DFT results

Within DFT (r2SCAN), SnB4S7 (space group Pmn2_1) is found to have a vibrational frequency with the highest IR intensity of 739 cm^-1, an integrated intensity of the strongest infrared absorption band of 1231 km/mol, a total integrated IR intensity of 5162 km/mol and a frequency of the highest polar LO mode of 773 cm^-1.
Within DFT (r2SCAN), Cu2HgSiSe2S2 (space group Fmm2) is found to have a vibrational frequency with the highest IR intensity of 465 cm^-1, an integrated intensity of the strongest infrared absorption band of 777 km/mol, a total integrated IR intensity of 2215 km/mol and a frequency of the highest polar LO mode of 493 cm^-1.
IrPTe (space group Pbca) was studied in DFT (r2SCAN), where its vibrational frequency with the highest IR intensity equals 369 cm^-1, its integrated intensity of the strongest infrared absorption band equals 183 km/mol, its total integrated IR intensity equals 1159 km/mol and its frequency of the highest polar LO mode equals 408 cm^-1.
Within r2SCAN+U and HSE06, RbMoO(PO4)Cl (space group P4/nmm) is found to have a vibrational frequency with the highest IR intensity of 988 cm^-1, an integrated intensity of the strongest infrared absorption band of 4272 km/mol, a total integrated IR intensity of 7315 km/mol and a frequency of the highest polar LO mode of 1170 cm^-1.
Within r2SCAN+rVV10 and r2SCAN, Ag2TeSe2S (space group Cc) is found to have a vibrational frequency with the highest IR intensity of 322 cm^-1, an integrated intensity of the strongest infrared absorption band of 322 km/mol, a total integrated IR intensity of 1323 km/mol and a frequency of the highest polar LO mode of 336 cm^-1.
NaBaBi (space group P-62m) was studied in r2SCAN+rVV10 and r2SCAN, where its vibrational frequency with the highest IR intensity equals 78 cm^-1, its integrated intensity of the strongest infrared absorption band equals 133 km/mol, its total integrated IR intensity equals 395 km/mol and its frequency of the highest polar LO mode equals 159 cm^-1.
Within DFT (r2SCAN), Sm2Ti2O5S2 (space group I4/mmm) is found to have a vibrational frequency with the highest IR intensity of 215 cm^-1, an integrated intensity of the strongest infrared absorption band of 6797 km/mol, a total integrated IR intensity of 20216 km/mol and a frequency of the highest polar LO mode of 1026 cm^-1.
SrCu2S2 (space group Pnma) was studied in DFT (r2SCAN), where its vibrational frequency with the highest IR intensity equals 210 cm^-1, its integrated intensity of the strongest infrared absorption band equals 431 km/mol, its total integrated IR intensity equals 1181 km/mol and its frequency of the highest polar LO mode equals 289 cm^-1.